DFT results

| Compound | Space group | Functional | Result | experiment |
|---|---|---|---|---|
| Cu2Te (dicopper telluride) | P-3m1 | DFT-LDA | density 8.07 g/cm³; energy above the convex hull of competing phases 35 meV/atom; DOS at EF 0.27 per eV per atom | Cu2Te (phase not stated): density 7.27 g/cm³ |
| SbBO3 | P2_1/c | r2SCAN meta-GGA | density 3.91 g/cm³; energy above the convex hull of competing phases 45 meV/atom; cohesive energy 5.40 eV/atom | - |
| BiCdSbO6 | P42nm | r2SCAN+rVV10 | density 7.68 g/cm³; cohesive energy 3.94 eV/atom; DOS at EF 0.025 per eV per atom | - |
| GaOsMo5Si | P4mm | DFT (PBEsol) | density 10.89 g/cm³; energy above the convex hull of competing phases 210 meV/atom; DOS at EF 0.72 per eV per atom | - |
| monticellite (CaMgSiO4) | Pnma | r2SCAN meta-GGA | density 3.07 g/cm³; energy above the convex hull of competing phases -14 meV/atom; cohesive energy 6.04 eV/atom | density 3.046 g/cm³ (monticellite, 298 K) |
| PdTe4 | Pmna | r2SCAN+rVV10 | density 7.29 g/cm³; energy above the convex hull of competing phases 69 meV/atom; cohesive energy 3.03 eV/atom; DOS at EF 0.38 per eV per atom | - |
| Hf2NaN3 | I4/mmm | r2SCAN meta-GGA | density 7.84 g/cm³; cohesive energy 6.27 eV/atom | - |
| TcW7Lu15PbO48 | P1 | HSEsol | density 9.75 g/cm³; energy above the convex hull of competing phases 16 meV/atom | - |
| ThBi24Pb3Te12Se12S4 | Cm | r2SCAN+rVV10 | density 7.90 g/cm³; energy above the convex hull of competing phases 49 meV/atom | - |
| ScNi4Ge2 | P42/mnm | r2SCAN meta-GGA | density 7.64 g/cm³; energy above the convex hull of competing phases 24 meV/atom; cohesive energy 4.83 eV/atom; DOS at EF 0.89 per eV per atom | - |
| ordered Hg0.25Zn0.75S | I-42m | r2SCAN meta-GGA | density 5.19 g/cm³; energy above the convex hull of competing phases 18 meV/atom; cohesive energy 2.85 eV/atom | - |
| V2BiTe3I | P3m1 | r2SCAN+D4 | density 6.57 g/cm³; energy above the convex hull of competing phases 28 meV/atom | - |
| Ru8TiGe3Si4 | Pm-3m | revTPSS | density 9.52 g/cm³; DOS at EF 0.19 per eV per atom | - |
| α-copper dinitrate | - | r2SCAN+U+rVV10 | density 2.80 g/cm³; energy above the convex hull of competing phases -74 meV/atom | - |
| Ta2SiTe4 | P2_1/c | r2SCAN+rVV10 | density 8.19 g/cm³; energy above the convex hull of competing phases -18 meV/atom; cohesive energy 4.90 eV/atom | - |
| La2MgNi2 | P4/mbm | r2SCAN meta-GGA | density 6.15 g/cm³; energy above the convex hull of competing phases -6 meV/atom; cohesive energy 4.02 eV/atom; DOS at EF 0.70 per eV per atom | - |
| Ta12CsGe3C6Se6 | P-62m | r2SCAN meta-GGA | density 9.88 g/cm³; energy above the convex hull of competing phases -8 meV/atom; cohesive energy 6.81 eV/atom; DOS at EF 0.26 per eV per atom | - |
| Ni11Zn2O13 | Immm | r2SCAN+U | density 6.81 g/cm³; energy above the convex hull of competing phases 18 meV/atom | - |
| Fe2Mn2Sr6O13 | P4/mmm | r2SCAN meta-GGA | density 5.38 g/cm³; energy above the convex hull of competing phases 14 meV/atom; cohesive energy 5.37 eV/atom | - |
| ordered Cs0.5Na0.5ScIr5Ge2 | P4/mmm | r2SCAN meta-GGA | density 12.27 g/cm³; energy above the convex hull of competing phases 112 meV/atom; cohesive energy 5.79 eV/atom; DOS at EF 0.46 per eV per atom | - |
| RuBiS | P2_13 | r2SCAN meta-GGA | density 9.79 g/cm³; energy above the convex hull of competing phases 186 meV/atom; cohesive energy 4.02 eV/atom; DOS at EF 0.61 per eV per atom | - |
| IrMoB | P6_3mc | r2SCAN meta-GGA | density 13.52 g/cm³; energy above the convex hull of competing phases 217 meV/atom; cohesive energy 6.53 eV/atom; DOS at EF 0.26 per eV per atom | - |
| SnLa6Te7 | R3 | r2SCAN+rVV10 | density 6.78 g/cm³; energy above the convex hull of competing phases -16 meV/atom; cohesive energy 5.09 eV/atom | - |
| ordered OsGa0.5Al1.5 | C2 | r2SCAN meta-GGA | density 10.59 g/cm³; energy above the convex hull of competing phases 21 meV/atom; cohesive energy 5.49 eV/atom | - |